According to rVV10, Mg3Cd3Zn6Se8S4 (Cm) (remark: doubtful: it includes the strain energy of another functional's geometry) has a ΔE_mix vs. P3m1 MgCdZn2S4 and P3m1 MgCdZn2Se4 of 3.108 meV/atom.